r²SCAN run on zinc-blende BePo (F-43m), at 600 K finished: phonon frequency below which 50% of the heat is carried for a grain size of 100 nm = 67 cm-1, phonon frequency below which 90% of the heat is carried for a grain size of 100 nm = 98 cm-1